Task: estimate the PET-OMat-S (machine-learned potential) result for AlInO3 (#161).
Answer: GH 90.88 GPa, VRH-averaged elastic modulus E 230.9 GPa, single-crystal elastic constant C11 345.9 GPa, single-crystal elastic constant C12 143.9 GPa, single-crystal elastic constant C13 86.49 GPa and single-crystal elastic constant C33 232.5 GPa

Task: estimate the PET-OMat-S (machine-learned potential) result for SrBaGe (#216).
Answer: GH 9.99 GPa, VRH-averaged elastic modulus E 26.18 GPa, single-crystal elastic constant C11 50.30 GPa, single-crystal elastic constant C12 9.27 GPa, single-crystal elastic constant C44 5.90 GPa and VRH Poisson's ratio 0.310

Q: What does PET-MAD-S 1.6 (machine-learned potential) give for VCuAuAgTe4 (#16)?
A: The GH is 10.73 GPa, the VRH-averaged elastic modulus E is 28.32 GPa, the highest Γ-point phonon frequency of the simulation cell is 260.7 1/cm, the Ag2CuVTe4–Au2CuVTe4 mixing energy (P-42m endmembers as reference) is -2.408 meV per atom, the VRH Poisson's ratio is 0.320 and the polycrystalline longitudinal sound velocity is 2.490 km/s.

Task: estimate the PET-OMat-S (machine-learned potential) result for InAu5 (#12).
Answer: GH 11.09 GPa, VRH-averaged elastic modulus E 32.24 GPa, VRH Poisson's ratio 0.453, polycrystalline longitudinal sound velocity 2.811 km/s, transverse elastic wave velocity in the polycrystal 0.823 km/s and ΘD (elastic) 105.4 K